DFT results

GW (G₀W₀@PBEsol) gives wurtzite SiGe (-1% [1-100] uniaxial strain) a computed bandgap of 0.74 eV. When Si0.5Ge0.5 (alloy, amorphous) is measured, the optical gap is 1.45 eV (film, hydrogenated a-Si,Ge:H, about 50 at.% Ge, glow discharge, Tauc plot).
DFT (PBEsol) predicts that monoclinic Hf$_{3}$SiO$_{8}$ (#12) has a computed bandgap of 2.73 eV.